Simulation summary

r²SCAN run on yttrium cobalt germanide YCoGe₂ (Immm) finished: atomic volume = 17.3 Å³/atom